Calculated properties

tetragonal Fe3MnSe4 [P-42m] by DFT (LDA) → density of states within about 0.4 eV of the Fermi level 0.998 states/eV per atom, spin polarisation near the Fermi level -27.06 %, largest spin moment on one atom 2.279 μB
rhombohedral Ga3InAsSb3 [R3m], neutral Ga-on-In antisite defect, 32-atom cell by DFT (r2SCAN) → density of states within about 0.4 eV of the Fermi level 0.049 states/eV per atom
orthorhombic Ti4La3O12 [Amm2], neutral Ti-on-La antisite defect (site 2 of 3), 38-atom cell by hybrid DFT (HSE06) → density of states within about 0.4 eV of the Fermi level 0.245 states/eV per atom
HfZrNb2Sn2 [I4mm], Sb substituting for Sn (next to 4 Hf, 4 Nb and 1 Zr), 1 in 10 by DFT (r2SCAN) → density of states within about 0.4 eV of the Fermi level 0.499 states/eV per atom
rhombohedral ZrTiCN [R3m], substitutional O impurity at the N site, 1 in 7 by DFT (PBEsol) → density of states within about 0.4 eV of the Fermi level 0.299 states/eV per atom
trigonal Al5BN3As3 [P3m1] by DFT (LDA) → density of states within about 0.4 eV of the Fermi level 0.114 states/eV per atom
SrY3Zn4 [P4/mmm] by WC → density of states within about 0.4 eV of the Fermi level 0.821 states/eV per atom
MgIr4Zn2Ga [P4/mmm], Ge substituting for Ga, 1 in 4 by DFT (PBEsol) → density of states within about 0.4 eV of the Fermi level 0.517 states/eV per atom
Nb2FeB2 [P4/mbm] by DFT (r2SCAN) → density of states within about 0.4 eV of the Fermi level 0.353 states/eV per atom, spin polarisation near the Fermi level 6.54 %, largest spin moment on one atom 2.333 μB
tetragonal PdNb8 [I4/mmm], neutral Pd-on-Nb antisite defect (8-fold site), 27-atom cell by r2SCAN+SOC → density of states within about 0.4 eV of the Fermi level 0.934 states/eV per atom
tetragonal Pt14RhW [P4/mmm], neutral vacant Pt site (site 1 of 5), 32-atom cell by DFT (r2SCAN) → density of states within about 0.4 eV of the Fermi level 1.199 states/eV per atom
tetragonal Cu4CsS3 [P4/mmm] by DFT (r2SCAN) → density of states within about 0.4 eV of the Fermi level 0.508 states/eV per atom
Pd4CuIn [C2/m] by HISS → density of states within about 0.4 eV of the Fermi level 0.244 states/eV per atom
C15 Cr2Nb [Fd-3m], substitutional Hf impurity at the Cr site, 6.25% Hf by DFT (PBEsol) → density of states within about 0.4 eV of the Fermi level 1.006 states/eV per atom
cubic CuPt7 [Fm-3m], substitutional Sn impurity at the Cu site, 25% Sn by WC (remark: doubtful) → density of states within about 0.4 eV of the Fermi level 1.095 states/eV per atom
hexagonal Rh3La2Ge [P63/mmc], substitutional Al impurity at the Ge site, 1 in 6 by hybrid DFT (HSE06) → density of states within about 0.4 eV of the Fermi level 0.481 states/eV per atom